Mn_W with an adjacent S vacancy in freestanding single-layer 2H-WS2 was studied in r2SCAN+rVV10, where its most stable charge with Fermi level in mid gap equals 0.00 e.